DFT results

formula  symmetry  system  theory  remark  result  experiment
YPtBi  F-43m  (110) surface, 4.8 Å film  DFT (PBEsol)  doubtful: the gap is so narrow that the bands may be crossed or inverted  theoretical smallest direct gap 0.044 eV  -
orthorhombic distrontium germanide (110)  #62  d_slab = 8.8 Å  DFT (PBE)  -  electron work function 2.62 eV  -
scandium oxide (0001)  #167  d_slab = 4.8 Å  DFT (PBEsol)  -  theoretical smallest direct gap 2.975 eV  bulk Sc2O3 (bixbyite, Ia-3): band gap = 6.3 eV
bcc iron (001)  -  d_slab = 4.2 Å  r2SCAN meta-GGA  -  DOS near EF (about ±0.2 eV) 0.970 states/eV per atom; spin polarization around the Fermi energy -63.04 %; largest atomic spin magnetic moment 3.209 μ_B  -
Hg3Mg5Cd2S8TeSe  #6  -  PBE+D3(BJ)  doubtful: it includes the strain energy of another functional's geometry  heat of formation -0.85 eV atom⁻¹  -
Ca2In  Pnma  (010) surface, 10.6 Å film  WC  doubtful  DOS near EF (about ±0.2 eV) 0.859 states/eV per atom  -
Ga3AlP2As2  #160  -  r²SCAN+rVV10  -  highest Γ-point phonon frequency of the simulation cell 443.7 cm^-1  -
lanthanum copper oxysulfide (100)  #129  d_slab = 8.0 Å  PBE+D3(BJ)  doubtful: it includes the strain energy of another functional's geometry  specific surface energy 1.07 J/m^2  -
SrCaBr3Cl  R3m  -  MACE-MPA-0 (machine-learned potential)  -  atomic volume 31.2 Å3/atom  -
GaInSc4Y6N12  #12  -  optB88-vdW  doubtful: it includes the strain energy of another functional's geometry  heat of formation -1.85 eV atom⁻¹  -
3C-silicon carbide (110)  -  12.3 Å thick hydrogen-passivated film  PBE0@PBE  -  ionization energy 6.05 eV  -
Zn2Mg2SSe3  #156  Al_Zn defect (next to 4 Se), Al doping level: 12.5%  HSE06 hybrid DFT  -  theoretical maximum gap around the Fermi energy 2.647 eV; theoretical energy separation between the highest filled and lowest empty states 0.000 eV  -
In2SbCl  #187  freestanding sheet, 1-layer  rev-vdW-DF2  -  harmonic mean of the directional hole effective masses 2.202 m₀  -
CuCoCr  #44  -  optB88-vdW  -  DOS near EF (about ±0.2 eV) 0.932 states/eV per atom; mean Fermi speed 2.547 10⁵ m/s  -
PtIrGe2 (100)  #31  d_slab = 7.3 Å  DFT-LDA  -  average nearest-neighbor distance 2.426 Å; distance between the top and bottom atomic planes of the slab 5.717 Å; shortest nearest-neighbor distance 2.401 Å  -
zinc tantalate  #5  -  DFT (PBEsol)  -  theoretical smallest direct gap 3.997 eV  ZnTa2O6 (Pbcn): band gap = 4.36 eV
epsilon-Cu3Sn  Pmmn  (100) surface, 8.5 Å film  r2SCAN meta-GGA  doubtful: it includes the strain energy of another functional's geometry  specific surface energy 0.97 J/m^2  -
SnIn2SiO7  #8  -  DFT-LDA  -  harmonic mean of the directional hole effective masses 2.391 m₀  -
PdAuSn6Bi2  P2  (001) surface, 17.6 Å film  DFT (PBEsol)  -  average nearest-neighbor distance 2.809 Å; distance between the top and bottom atomic planes of the slab 14.78 Å; shortest nearest-neighbor distance 2.728 Å  -
SnSiGe2  #160  neutral Ge_Si defect (site 1 of 2), 32 atoms/cell  DFT (PBEsol)  -  DOS near EF (about ±0.4 eV) 0.071 states/eV per atom  -
BiTaK2O6  #225  -  HSE06@PBE  -  theoretical electronic band gap 1.91 eV  -
permingeatite (Cu3SbSe4)  -  I_Se defect, 1-in-16 replacement  r2SCAN meta-GGA  -  DOS near EF (about ±0.4 eV) 0.428 states/eV per atom  -
brookite TiO2  Pbca  (010) surface, 4.6 Å film  DFT-LDA  doubtful: it includes the strain energy of another functional's geometry  specific surface energy 1.02 J/m^2  TiO2 (brookite, Pbca): mean surface energy = 1 J/m² (calorimetry)
tellurium dioxide  -  (001) thin film, roughly 9 Å in thickness, outermost Te sites occupied by Si  DFT (PBEsol)  -  ionization energy 6.44 eV  -